compound	system	theory	remark	NQCC C_Q for Ga-71 [MHz]	electric-field-gradient (EFG) asymmetry η
amorphous InGaZnO4	Ga atom (with a share of the trapped electrons; neighbours O at 1.92, 1.97 and 1.98 Å; nearest metal Ga at 2.60 Å; 2.16 Å from the defect) at an O vacancy holding one H (charge -1; as H on metal; the missing O was bonded to 1 In, 1 Ga and 1 Zn; nearest metals Zn at 2.0 Å, In at 2.1 Å, Ga at 2.2 Å, Ga at 2.6 Å and Ga at 2.9 Å)	r2SCAN	such values missed their lab check; a learned potential made the glass; it may ionize in a larger cell; metals trap two of the electrons, and in HSE06 such forms are almost never as stable as charge +1	-26.2	0.69
amorphous 1:4:1 indium-gallium-zinc oxide	Ga atom (bonded to 4 O; 3.67 Å from the defect) at an O vacancy (charge +2; the missing O was bonded to 1 In and 2 Ga; nearest metals Ga at 1.7 Å, Ga at 2.1 Å, In at 2.8 Å, Zn at 3.0 Å and Ga at 3.4 Å)	r2SCAN	such values missed their lab check; a learned potential made the glass	-11.2	0.88